Calculated properties

According to DD-PBE0, interstitial H in amorphous In-W-Zn oxide (In:W:Zn = 3:1:2) (Fermi level at the conduction band minimum, against ½H2) (remark: a learned potential made the glass; not checked against measurements; single trapped electrons weren't searched, and may be lower in hybrids) has a standard deviation over sites of the formation energy (charge +1) of 0.20 eV, a standard deviation over sites of the formation energy (charge -1) of 0.49 eV and a standard deviation over sites of the formation energy (charge -1, counting only the hydride at -1) of 0.40 eV.

At the HISS level, an O vacancy in amorphous In-Ga-Sn-Zn oxide (In:Ga:Sn:Zn = 2:1:1:2) (Fermi level at the conduction band minimum, against ½O2) (remark: a learned potential made the glass; not checked against measurements) shows a standard deviation over sites of the formation energy (charge +2) of 0.82 eV.

According to r²SCAN, H interstitial in 3:1:2 (In:Al:Zn) amorphous In-Al-Zn oxide (E_F at the CBM, referenced to ½H2) (remark: a learned potential made the glass; not checked against measurements; some of its traps are shallow in r2SCAN, and may ionise in a larger cell) has a standard deviation over sites of the formation energy (charge -1) of 0.33 eV.

At the HISS level, interstitial H in amorphous SnO2 (Fermi level at the conduction band minimum, against ½H2) (remark: a learned potential made the glass; not checked against measurements; some of its traps are shallow in r2SCAN, and may ionise in a larger cell) shows a standard deviation over sites of the formation energy (charge -1) of 0.50 eV.

According to HSE06 (relaxed in HSE06), H_i in a-In-Sn-O (In:Sn = 9:1) (E_F at the CBM, referenced to ½H2) (remark: a learned potential made the glass; not checked against measurements; some of its traps are shallow in r2SCAN, and may ionise in a larger cell) has a standard deviation over sites of the formation energy (charge -1) of 0.54 eV.

According to HSE06 (relaxed in HSE06), F interstitial defect in amorphous Ga2O3 (E_F at the CBM, referenced to ½F2) (remark: a learned potential made the glass; not checked against measurements) has a standard deviation over sites of the formation energy (charge -1) of 0.28 eV.

At the HISS level, H interstitial in 10:1:1 (In:Ga:Zn) amorphous In-Ga-Zn oxide (E_F at the CBM, referenced to ½H2) (remark: a learned potential made the glass; not checked against measurements) shows a standard deviation over sites of the formation energy (charge -1, counting only the hydride at -1) of 0.56 eV.

At the HSE level, H_i in a-In-W-O (In:W = 14:1) (E_F at the CBM, referenced to ½H2) (remark: a learned potential made the glass; not checked against measurements; single trapped electrons weren't searched, and may be lower in hybrids) shows a standard deviation over sites of the formation energy (charge +1) of 0.25 eV and a standard deviation over sites of the formation energy (charge -1, counting only the hydride at -1) of 0.22 eV.